{"compound": "monoclinic As2Se2S", "space_group": "C2/m", "system": "interstitial Al (Al_i)", "method": "a hydrogen-like model (on r²SCAN+rVV10's band mass)", "remark": "a hydrogen-like estimate", "position of the defect's donor level below E_CBM [eV]": 0.00}
{"compound": "tetragonal Ba4OF6", "space_group": "P4_2/nmc", "method": "r²SCAN", "cell volume per atom [Å³ per atom]": 21.5}
{"compound": "monoclinic Mn2CuO5", "space_group": "C2/c", "system": "(31-4)-oriented surface", "method": "r²SCAN+U+rVV10", "E_surf [J m-2]": 1.42}
{"compound": "tetragonal Fe2NdSi2", "space_group": "I4/mmm", "method": "r²SCAN", "calculated density [g cm⁻³]": 6.29, "formation energy ΔEcp relative to the most competing phases [meV/atom]": -1, "DOS at the Fermi level [per eV per atom]": 0.28}
{"compound": "monoclinic Y6Sb5Te", "space_group": "C2/m", "system": "(10-1)-oriented surface", "method": "r²SCAN+rVV10", "E_surf [J m-2]": 0.71}
{"compound": "Sr3Ga3SbSi2O14", "space_group": "P321", "system": "start: r²SCAN", "method": "G₀W₀@r²SCAN", "lowest direct QP gap from one-shot GW starting from r2SCAN [eV]": 6.61, "lowest direct bandgap relative to the fundamental bandgap (one-shot GW from r2SCAN) [eV]": 0.07}
{"compound": "monoclinic lanthanum pentaphosphide (LaP5)", "space_group": "P2_1/m", "method": "r²SCAN", "cell volume per atom [Å³ per atom]": 21.8}
{"compound": "Pd5B", "space_group": "P21/c", "system": "(12-1) surface", "method": "r²SCAN", "E_surf [J m-2]": 1.69}
{"compound": "tetragonal Cd5Se4S", "space_group": "I-4m2", "method": "DD-r²SCANH with spin-orbit coupling", "calculated band gap Eg [eV]": 1.82}
{"compound": "cubic ZrSc3O", "space_group": "Pm-3m", "method": "PBEsol", "shear modulus of elasticity [GPa]": 41, "Young's modulus [GPa]": 107}
{"compound": "Rb2Nb3F9", "space_group": "C2/m", "method": "r²SCAN", "r2SCAN electronic dielectric constant": 2.63}
{"compound": "orthorhombic CuLaGe2", "space_group": "Cmcm", "method": "r²SCAN+rVV10", "elongation of the equilibrium crystal habit": 1.16, "flatness of the Wulff construction": 1.051, "weighted surface energy γ̄ (Wulff shape) [J m-2]": 1.19, "formation energy ΔEf for a 5 nm crystallite [eV per atom]": -0.511, "sphericity of the Wulff shape": 0.94}